Task: estimate the r2SCAN+rVV10 result for an F atom (in F5Mo; bonded to Mo, and to Co of the surface; F-Mo 2.04 Å, F-surface Co 2.02 Å; one of 2 alike) of reacted MoF6 (split into F5Mo (on Co) and F (on Co)) on uncovered (0001) face of cobalt (1.19 nm⁻² coverage) (remark: other products may be lower).
Answer: height above the topmost non-hydrogen atom of the adsorbate-free surface 2.1 Å

Q: What does r2SCAN+rVV10 give for the band of the antisymmetric C-H stretch of CH3 bonded to N (2 modes per cell) at the reacting site after the step Ge-H* + SiMe3(NMe2) → Ge-NMe2* + SiHMe3 on H–Ge(100)(2×1) with one Ge–H bond per dimer atom (computational cell 1.3 nm² in area) (remark: the product may have lower forms)?
A: The ν̃_harm of the band's lowest-wavenumber component is 3054 1/cm, the highest harmonic frequency in the band is 3079 1/cm, the harmonic wavenumber ν̃ probed by a surface-normal electric field is 3059 1/cm and the harmonic wavenumber ν̃ probed by an in-plane electric field is 3070 1/cm.

Task: estimate the LAK result for Rb<sub>2</sub>Hg<sub>7</sub> (P-3m1) (r2SCAN-optimized geometry).
Answer: areal ballistic conductance for transport normal to the (0001) plane 0.234 ×10¹⁵ S/m², areal ballistic conductance for transport normal to the (10-10) plane 0.226 ×10¹⁵ S/m², areal ballistic conductance for transport normal to the (11-20) plane 0.230 ×10¹⁵ S/m² and areal ballistic conductance for transport normal to the (10-11) plane 0.242 ×10¹⁵ S/m²

Q: What does rev-vdW-DF2 give for the band of the O-H stretch of hydrogen-bonded OH bonded to two Al and Hf (2 modes per cell) at the reacting site after the step O-H* + HfCl4 → O-HfCl3* + HCl on surface-hydroxylated α-Al<sub>2</sub>O<sub>3</sub>(0001) with bridge-bonded OH at an areal density of 15.3 nm⁻² (computational cell 1.4 nm² in area) (remark: the product may have lower forms)?
A: The ⟨d⟩ of the stretching bonds is 1.000 Å.

Q: What does rev-vdW-DF2 give for Al(C<sub>2</sub>H<sub>5</sub>)Cl<sub>2</sub>* → Al(C<sub>2</sub>H<sub>5</sub>)Cl* + Cl* on Al/Co-terminated CoAl(110) (remark: this method missed its lab check; the saddle is mainly another motion than the bond's breaking)?
A: The energy barrier for the surface reaction from the adsorbed initial state is 0.01 eV and the apparent activation barrier, referenced to the gas-phase reactant is -1.86 eV.

Task: estimate the DFT (r2SCAN) result for an In atom (bonded to 6 O; 2.80 Å from the defect) at interstitial H (charge -1; as H on metal; nearest metals Ga at 1.7 Å, Ga at 1.8 Å, Ga at 2.5 Å, In at 2.8 Å and Ga at 3.2 Å) in InGaZnO<sub>4</sub> quenched into the amorphous state at 270 K ps⁻¹ (remark: not checked against measurements; a learned potential made the glass; usually not the lowest form at this charge; includes a lasting rearrangement of the glass; without the cell's charged background, about 0.2 eV higher per unit of positive charge; with the core hole its sign may differ).
Answer: ΔE<sub>B</sub>(In 1s, initial state) with respect to the pristine-film In average 0.24 eV and initial-state In 1s core-level binding energy shift relative to the same atom in the defect-free structure 0.31 eV

Task: estimate the B2GP-PLYP-D3(BJ)//ωB97X-D3(BJ) result for F⁻ formation from gaseous WF<sub>4</sub> by electron-induced ion-pair dissociation, leaving WF<sub>3</sub>⁺ (remark: not checked against measurements; a ground state's spin is unsure).
Answer: thermodynamic energy threshold E<sub>thr</sub> at 0 K 10.55 eV

Q: What does HSE06 on r2SCAN+rVV10 geometries give for a freestanding (010)-oriented monoclinic HfO<sub>2</sub> (P21/c) thin film with a thickness of 6 cation layers (1 HF adsorbed on each surface per 26 Å² cell) (remark: not checked against measurements; sensitive to the arrangement of H; the k-mesh can miss a band edge)?
A: The ionisation potential averaged over the two faces is 8.66 eV, the depth of the conduction band minimum below the vacuum level, averaged over both faces is 2.79 eV and the calculated band gap (counting any surface states) is 5.86 eV.